First-principles data

| Crystal | Case | Theory | Remark | Result |
|---|---|---|---|---|
| hydroxylated α-Al2O3(0001) (5.1 terminal OH/nm², 5.1 bridging OH/nm²) | Cl atom (in ClH2Si; bonded to Si; accepting an H bond from O) of reacted SiH2Cl2 (split into ClH3OSi (with OH from the slab, with no bond to the surface) and Cl (on Al)), coverage 0.73 per nm² | HSE06 ΔSCF on r2SCAN+rVV10 geometries | its lab check passed, but had no case like this; other products may be lower | Cl 2p3/2 BE (vs. E_vac of the adsorbate-free surface, one-point calibration to experiment) 205.26 eV |
| clean C54 TiSi2(001) surface | Cl atom (in Cl3Mo; bonded to Mo, and to Ti of the surface; one of 2 alike) of reacted MoCl5 (split into Cl3Mo (on Si and Ti) and 2 × Cl (on Ti)), coverage 0.64 per nm² | r2SCAN ΔSCF on r2SCAN+rVV10 geometries | its lab check passed, but had no case like this; the thin slab distorts; the surface is metastable, as it has a lower form; may be in another magnetic state; other products may be lower | Cl 2p3/2 core-level binding energy (CLBE, Fermi-level reference, aligned to one measured peak) 198.61 eV |
| hydroxylated (001) face of anatase-phase TiO2 bearing 4.7 terminal OH groups per square nanometer | Cl atom (bonded to Si) of intact adsorbed Si(nPr)Cl3, coverage 0.78 per nm² | HSE06 ΔSCF on r2SCAN+rVV10 geometries | its lab check passed, but had no case like this; the real surface's full reconstruction is left out | Cl 2p3/2 BE (vs. E_vac of the adsorbate-free surface, one-point calibration to experiment) 204.88 eV |
| Ir(111)-(2×2)-O (θ = 1/4, fcc sites) | Cl atom (bonded to S; one of 2 alike) of intact adsorbed SOCl2, coverage 0.98 per nm² | PBEsol ΔSCF on r2SCAN+rVV10 geometries | at best metastable, as a reacted form is lower | Cl 2p3/2 core-level binding energy (CLBE, Fermi-level reference, aligned to one measured peak) 197.96 eV |
| bare CoSi2(111), ending in a Si-Co-Si trilayer | Cl atom (in Cl5W; bonded to W, and to Si of the surface; one of 2 alike) of reacted WCl6 (split into Cl5W (on Co and Si) and Cl (on Si)), coverage 0.91 per nm² | RPBE ΔSCF on r2SCAN+rVV10 geometries | its lab check passed, but had no case like this; other products may be lower | Cl 2p3/2 core-level binding energy (CLBE, Fermi-level reference, aligned to one measured peak) 198.97 eV |
| clean InP(110) surface | Cl atom (in Cl3Si; bonded to Si; one of 3 alike) of reacted SiCl4 (split into Cl3Si (on P) and Cl (on In)), coverage 0.68 per nm² | HSE06 ΔSCF on r2SCAN+rVV10 geometries | its lab check passed, but had no case like this; other products may be lower | Cl 2p3/2 BE (vs. E_vac of the adsorbate-free surface, one-point calibration to experiment) 205.05 eV |
| clean Cu(110) surface | Cl atom (bonded to 2 Cu of the surface) of the adsorbed product of the step SiH2Cl2 → SiH2Cl* + Cl*, coverage 0.93 per nm² | PBEsol ΔSCF on r2SCAN+rVV10 geometries | its lab check passed, but had no case like this; the product may have lower forms | Cl 2p3/2 core-level binding energy (CLBE, Fermi-level reference, aligned to one measured peak) 198.09 eV |
| ZrO2(001) (monoclinic, hydroxylated, bridging OH at 7.5 nm⁻²) | Cl atom (in CH3AlCl; bonded to Al, and to Zr of the surface; accepting an H bond from O) of the adsorbed product of the step O-H* + AlMe2Cl → O-AlMeCl* + CH4, coverage 0.93 per nm² | r2SCAN ΔSCF on r2SCAN+rVV10 geometries | its lab check passed, but had no case like this; the product may have lower forms | Cl 2p3/2 BE (vs. E_vac of the adsorbate-free surface, one-point calibration to experiment) 203.41 eV |